Simulation summary

A substitutional Ir impurity in cubic diamond (carbon) (charge -1, no free-carrier scattering, 1e20 defects/cm³) was studied in PBEsol (partly with r²SCAN force constants) + T-matrix and Boltzmann transport (remark: the same calculation in r2SCAN missed its lab check on dopants that give free carriers; from a small supercell, whose images affect the defect strongly; the force constants are rough), where its mean phonon scattering rate at 4 THz due solely to defect-induced IFC changes equals 1.9 ns⁻¹, its mean phonon scattering rate at 6 THz due solely to defect-induced IFC changes equals 12 ns⁻¹, its mean phonon scattering rate at 8 THz due solely to defect-induced IFC changes equals 61 ns⁻¹, its mean phonon scattering rate at 12 THz due solely to defect-induced IFC changes equals 270 ns⁻¹, its mean phonon scattering rate at 16 THz due solely to defect-induced IFC changes equals 180 ns⁻¹ and its mean phonon scattering rate at 24 THz due solely to defect-induced IFC changes equals 100 ns⁻¹.
Within HSE06 (partly with r²SCAN force constants) + T-matrix and Boltzmann transport, Rh on Ga's site in beta-Ga2O3 [C2/m] (octahedral Ga site, neutral, 1e20 defects/cm³) (remark: the same calculation in r2SCAN missed its lab check) is found to have a mean phonon scattering rate at 1.5 THz due solely to defect-induced IFC changes of 0.44 ns⁻¹, a mean phonon scattering rate at 2 THz due solely to defect-induced IFC changes of 1.6 ns⁻¹, a mean phonon scattering rate at 3 THz due solely to defect-induced IFC changes of 5.2 ns⁻¹, a mean phonon scattering rate at 4 THz due solely to defect-induced IFC changes of 24 ns⁻¹ and a mean phonon scattering rate at 6 THz due solely to defect-induced IFC changes of 46 ns⁻¹.
Within HSE06 (partly with r²SCAN force constants) + T-matrix and Boltzmann transport, a Nb dopant on an In site in rhombohedral indium gallium zinc oxide [#160] (ordered model, charge +2, no free-carrier scattering, 1e20 defects/cm³) (remark: the same calculation in r2SCAN missed its lab check on dopants that give free carriers; the defect's scattering is probably a little low; the change in the bonds probably reaches beyond the atoms calculated; the real, disordered material conducts heat much less well) is found to have a mean phonon scattering rate at 1 THz due solely to defect-induced IFC changes of 0.40 ns⁻¹, a mean phonon scattering rate at 1.5 THz due solely to defect-induced IFC changes of 3.3 ns⁻¹ and a mean phonon scattering rate at 2 THz due solely to defect-induced IFC changes of 62 ns⁻¹.
A Pd dopant on a Zn site in wurtzite zinc(II) oxide [#186] (charge +1, 3 unpaired electrons, no free-carrier scattering, 1e20 defects/cm³) was studied in HSE06 (partly with r²SCAN force constants) + T-matrix and Boltzmann transport (remark: the same calculation in r2SCAN missed its lab check on dopants that give free carriers; the defect's scattering is probably a little low; leaves out scattering by the defect's spin or reorientation; the longest shear waves are probably too slow), where its mean phonon scattering rate at 0.5 THz due solely to defect-induced IFC changes equals 0.013 ns⁻¹ and its mean phonon scattering rate at 1 THz due solely to defect-induced IFC changes equals 0.16 ns⁻¹.
Within HSE06 (partly with r²SCAN force constants) + T-matrix and Boltzmann transport, a Nb dopant on a Si site in 4H-silicon carbide (4H polytype, quasi-cubic (k) Si site, charge -1, 2 unpaired electrons, no free-carrier scattering, 1e20 defects/cm³) (remark: the same calculation in r2SCAN missed its lab check on dopants that give free carriers; the defect's scattering is probably a little low; leaves out scattering by the defect's spin or reorientation; rough, as its electronic state depends on the k-points) is found to have a mean phonon scattering rate at 2 THz due solely to defect-induced IFC changes of 0.24 ns⁻¹, a mean phonon scattering rate at 3 THz due solely to defect-induced IFC changes of 1.3 ns⁻¹, a mean phonon scattering rate at 4 THz due solely to defect-induced IFC changes of 5.3 ns⁻¹, a mean phonon scattering rate at 6 THz due solely to defect-induced IFC changes of 120 ns⁻¹, a mean phonon scattering rate at 8 THz due solely to defect-induced IFC changes of 130 ns⁻¹ and a mean phonon scattering rate at 12 THz due solely to defect-induced IFC changes of 72 ns⁻¹.